Within rev-vdW-DF2, a parallel bilayer of H-WTe2 on ZrS2 sliding from AbC AbA to AbC BcB stacking (sites lettered from the bottom, anions in capitals, strained to a common lattice) (remark: not checked against measurements; rough, as the gap is nearly or fully closed; sensitive to the choice of valence shells) is found to have an interlayer binding energy (in AbC AbA stacking) of 22.98 meV/Å², a sliding barrier (out of AbC AbA stacking) of 27.55 meV per unit cell, a sliding barrier per area (out of AbC AbA stacking) of 2.470 meV/Å², a sliding barrier (out of AbC BcB stacking) of 9.50 meV per unit cell and a peak interlayer shear stress (out of AbC AbA stacking) of 540 MPa.
Within optB86b-vdW, a 3-layer stack of MoSi2N4 in AbBcBbA BaAcAaB AbBcBbA stacking (stacking listed bottom to top, anions in uppercase) (remark: not checked against measurements; this method probably binds layers somewhat too strongly) is found to have an areal binding energy per interlayer interface of 29.38 meV/Å².
a bilayer of GaSe-type GaInS2 (S-Ga-In-S from the bottom) on SnSe2 sliding from AbC AbbA to AbC BccB stacking (sites lettered from the bottom, anions in capitals, strained to a common lattice) was studied in DFT (LDA) (remark: not checked against measurements; the LDA lacks long-range dispersion), where its interlayer binding energy (in AbC AbbA stacking) equals 10.54 meV/Å².
Within rev-vdW-DF2, parallel-stacked bilayer WS2 along the AbA BcB → AbA CaC sliding path (+4% equibiaxial strain, bottom-up stacking notation, uppercase anions) (remark: not checked against measurements; this method probably binds layers somewhat too strongly) is found to have an interlayer E_bind of 21.63 meV/Å², a potential energy barrier for sliding one layer over the other of 17.75 meV per unit cell and an area-normalised energy barrier to interlayer sliding of 1.886 meV/Å².
Within r2SCAN+rVV10, a bilayer of GaSe-type Ga2SSe (S-Ga-Ga-Se from the bottom) on H-MoTe2 sliding from AbA BccB to AbA CaaC stacking (stacking sequence read from the bottom up, capital letters denote anions, lattice-matched by strain) (remark: not checked against measurements) is found to have an interlayer binding energy (in AbA BccB stacking) of 17.71 meV/Å², a sliding barrier (out of AbA BccB stacking) of 19.89 meV per unit cell, a sliding barrier per area (out of AbA BccB stacking) of 1.772 meV/Å² and a sliding barrier (out of AbA CaaC stacking) of 10.02 meV per unit cell.
WSe2, 5 layers, AbA BaB AcA CaC AcA stacking (stacking listed bottom to top, anions in uppercase) was studied in rev-vdW-DF2 (remark: not checked against measurements; sensitive to the choice of valence shells), where its areal binding energy per interlayer interface equals 22.95 meV/Å².
a 4-layer GaS stack in AbbA BccB CaaC BccB stacking order (stacking listed bottom to top, anions in uppercase) was studied in DFT (LDA) (remark: not checked against measurements; the LDA lacks long-range dispersion), where its areal binding energy per interlayer interface equals 8.47 meV/Å².
a 7-layer stack of BN in Ab Bc Ca Ab Bc Ca Ab stacking (sites lettered from the bottom, anions in capitals) was studied in rev-vdW-DF2 (remark: not checked against measurements; this method probably binds layers somewhat too strongly), where its areal binding energy per interlayer interface equals 21.47 meV/Å².
Within rev-vdW-DF2, a stack of α-In2Se3 (fourfold side up), α-In2Se3 (fourfold side down) and α-In2Se3 (fourfold side down) (bottom to top) in AcBbA BcCaB CaAbC stacking (stacking listed bottom to top, anions in uppercase) (remark: not checked against measurements; rough, as the gap is nearly or fully closed; sensitive to the choice of valence shells) is found to have an areal binding energy per interlayer interface of 16.76 meV/Å².
Within r2SCAN+rVV10, a bilayer of ZrSSe (Se-Zr-S from the bottom) on GaSe sliding from AbbA BcA to AbbA CaB stacking (stacking sequence read from the bottom up, capital letters denote anions, lattice-matched by strain) (remark: not checked against measurements) is found to have an interlayer binding energy (in AbbA BcA stacking) of 16.29 meV/Å², a sliding energy barrier out of the AbbA BcA stacking of 20.08 meV per unit cell, a sliding barrier per area (out of AbbA BcA stacking) of 1.656 meV/Å² and a sliding barrier relative to AbbA CaB stacking of 7.82 meV per unit cell.